Calculated properties

| compound | method | remark | result |
|---|---|---|---|
| the reaction Al(CH3O)I* → Al(CH3O)* + I* on Al-terminated Al3Ta(110) | harmonic transition-state theory on rev-vdW-DF2 | this method missed its lab check on barriers; the surface itself rearranges | log10 k<sub>fwd</sub> (s⁻¹) at 200 °C 4.1; log10 k<sub>fwd</sub> (s⁻¹) at 300 °C 5.6; log10 k<sub>fwd</sub> (s⁻¹) at 400 °C 6.6 |
| reaction cyclo[C(CH2CH3)(SiH3)CHCHCHCH]* → cyclo[C(CH2CH3)(SiH2)CHCHCHCH]* + H* on Ni/Si-terminated NiSi(010) (axes b < a < c) | harmonic transition-state theory on RPBE//rev-vdW-DF2 | - | log10 k<sub>fwd</sub> (s⁻¹) at 200 °C 12.5; log10 k<sub>fwd</sub> (s⁻¹) at 300 °C 12.6; log10 k<sub>fwd</sub> (s⁻¹) at 400 °C 12.7; log10 k<sub>b</sub> (s⁻¹ per site, unit coverages) at 300 °C 8.5; log10 of the fraction of gas-phase collisions with the surface that lead to reaction at 300 °C -0.2 |